Calculations on KGaGeO₄ (I4̄, #82) (I4̄-type order, 33% pairs of dissimilar atoms) with vdW-DF2 (remark: doubtful: it includes the strain energy of another functional's geometry) yield a ΔH_f of -1.87 eV atom⁻¹.
Calculations on ZrNbInC (P3̄m1, #164) with MACE-MPA-0 (machine-learned potential) yield a ΔH_f of -0.60 eV atom⁻¹.
With HSE06, we obtain for Nb₃Al₂Mo₃ (Immm, #71) a ΔH_f of -0.22 eV atom⁻¹.
Calculations on LaPd2Al2 (P4/nmm) with r2SCAN yield a ΔH_f of -0.90 eV atom⁻¹.